Crystal; Case; Method; Remark; Result
splitting of surface-bound NbF into adsorbed niobium and fluorine atoms on Si-terminated NbSi2(10-12); -; optB88-vdW//rev-vdW-DF2; "the same calculation in rev-vdW-DF2 missed its lab check; the saddle has no imaginary mode on a rigid slab; an earlier saddle may be higher; the top lies below the separated reactants or products"; ETS − EIS, with the adsorbed reactant as initial state 0.82 eV
Ga-site-doped GaAs (F-43m) with 6.9×10²⁰ Ge atoms per cm³ (3.12% of that sublattice); periodic dopants in charge state q = 0, undoped lattice parameters from r2SCAN, w/o SOC; r2SCAN; "the same calculation in HSE06 missed its lab check; the sampled k-points may miss some valleys"; "increase in the absorption threshold energy on adding the same number of electrons to the undoped host in jellium 0.791 eV; m*_opt (undoped host + jellium, same electron concentration) 0.198 m0; Drude plasma frequency of the pristine host with the same electron concentration and a uniform compensating background 2.19 eV"